First-principles data

* bare TiN(100), reaction MoOF4 → MoOF3* + F*, 1.16 nm² cell: r²SCAN+rVV10 Bader atomic charge of the Ti atom taking part in the reaction, at the transition state 1.86 e, Bader atomic charge of the Mo atom taking part in the reaction, at the transition state 1.97 e, Bader atomic charge of the F atom taking part in the reaction, at the transition state -0.75 e